| compound | symmetry | method | result |
|---|---|---|---|
| Zn₂CrO₄ | No. 227 | r2SCAN+U | formation enthalpy -1.76 eV/atom |
| CaPb₂SnTe₂Se₂ | No. 123 | r2SCAN+rVV10 | atomic volume 30.5 Å³/atom |
| BiSbS₃ | No. 62 | HSE06+D3 | magnetization M 0.00 Bohr magnetons per atom |
| AgGeF₃ | No. 12 | r²SCAN | atomic volume 16.8 Å³/atom |